Calculated properties

With HSE06//r²SCAN+rVV10, we obtain for hydroxylated monoclinic ZrO2(-111), with 4.5 bridging OH per nm², after replacing 4.5 OH per nm² by Br (1.33 nm² cell) a shift of the vacuum level from the unmodified surface, relative to the potential deep in the slab of 1.68 eV.

Calculations on Cl-substituted β-Ga2O3(010) (rearranged, initially clean, 7.3 O replaced per nm², 2 Cl per replaced O) (1.37 nm² cell) with rev-vdW-DF2//r²SCAN+rVV10 (remark: a rebuilt layer, which a real surface needn't reach) yield a shift of the vacuum level from the unmodified surface, relative to the potential deep in the slab of 0.48 eV.

With HSE06//r²SCAN+rVV10, we obtain for HF-treated bixbyite Y2O3(111) (bare before treatment, 1.5 HF/nm² adsorbed) (1.94 nm² cell) a shift of the vacuum level from the unmodified surface, relative to the potential deep in the slab of -0.33 eV.

With rev-vdW-DF2//r²SCAN+rVV10, we obtain for bare InP(110) following hydrogen adsorption, 5.4 × 10¹⁴ cm⁻² H added (1.47 nm² cell) (remark: r2SCAN+rVV10 missed its lab check on level shifts) a shift of the vacuum level from the unmodified surface, relative to the potential deep in the slab of -0.29 eV.

With rev-vdW-DF2//r²SCAN+rVV10, we obtain for 2D MoS2 (one monolayer thick) after swapping 5.7 S atoms per square nanometre for Cl (1.40 nm² cell) (remark: a rebuilt layer, which a real surface needn't reach) a shift of the vacuum level from the unmodified surface, relative to the potential deep in the slab of -0.62 eV.

With rev-vdW-DF2//r²SCAN+rVV10, we obtain for hydroxylated m-HfO2 (-111) surface, terminal OH density 2.3 nm⁻² and bridging OH density 2.3 nm⁻², following replacement of 4.6 OH nm⁻² by F (1.31 nm² cell) a shift of the vacuum level from the unmodified surface, relative to the potential deep in the slab of 0.37 eV.

With HSE06//r²SCAN+rVV10, we obtain for initially bare anatase TiO2(101), after replacing 0.9 O per nm² by 2 F each (1.16 nm² cell) a shift of the vacuum level from the unmodified surface, relative to the potential deep in the slab of 0.41 eV.

With rev-vdW-DF2//r²SCAN+rVV10, we obtain for AlN(10-10), with one NH2 on each top Al and one H on each top N, after adsorbing 6.5 HCl per nm² (0.93 nm² cell) a shift of the vacuum level from the unmodified surface, relative to the potential deep in the slab of 0.58 eV.

Calculations on the F-capped α-cristobalite SiO2 (101) facet (4.9 F per nm² before adsorption) loaded with 2.5 adsorbed HF per nm² (1.63 nm² cell) with RPBE//r²SCAN+rVV10 (remark: a rebuilt layer, which a real surface needn't reach) yield a shift of the vacuum level from the unmodified surface, relative to the potential deep in the slab of 0.12 eV.

With rev-vdW-DF2//r²SCAN+rVV10, we obtain for Cl-substituted β-Si3N4(0001) (rearranged, initially clean, 4.0 N replaced per nm², 3 Cl per replaced N) (1.50 nm² cell) (remark: a rebuilt layer, which a real surface needn't reach) a shift of the vacuum level from the unmodified surface, relative to the potential deep in the slab of 0.72 eV.

With rev-vdW-DF2//r²SCAN+rVV10, we obtain for Si(100)-(2×1), with one H on each dimer atom, after replacing 5.1 H per nm² by Cl (1.18 nm² cell) (remark: r2SCAN+rVV10 missed its lab check on level shifts) a shift of the vacuum level from the unmodified surface, relative to the potential deep in the slab of 0.86 eV.

With r²SCAN+rVV10, we obtain for hydroxylated rutile SnO2(110), with 4.7 terminal OH and 4.7 bridging OH per nm², after adsorbing 6.2 HCl per nm² (1.29 nm² cell) (remark: sensitive to the slab's thickness) a shift of the vacuum level from the unmodified surface, relative to the potential deep in the slab of 1.15 eV.

With r²SCAN+rVV10, we obtain for HF-treated bixbyite In2O3(111) (bare before treatment, 3.4 HF/nm² adsorbed) (1.78 nm² cell) (remark: a rebuilt layer, which a real surface needn't reach) a shift of the vacuum level from the unmodified surface, relative to the potential deep in the slab of 0.01 eV.

Calculations on the initially clean (10-10) facet of wurtzite-phase ZnO with HF adsorbed to an areal density of 1.5 × 10¹⁴ cm⁻² (1.34 nm² cell) with HSE06//r²SCAN+rVV10 yield a shift of the vacuum level from the unmodified surface, relative to the potential deep in the slab of 0.63 eV.

Calculations on hydroxylated α-Al2O3(0001) (15.3 μ-OH nm⁻²) after F-for-OH substitution at 0.7 nm⁻² (1.37 nm² cell) with r²SCAN+rVV10 yield a shift of the vacuum level from the unmodified surface, relative to the potential deep in the slab of 0.14 eV.

Calculations on the initially bare amorphous InGaZnO4 surface at an adsorbed HF coverage of 7.7 nm⁻² (1.16 nm² cell) with r²SCAN+rVV10 (remark: a rebuilt layer, which a real surface needn't reach; one patch of a glass that a learned potential made) yield a shift of the vacuum level from the unmodified surface, relative to the potential deep in the slab of -0.36 eV.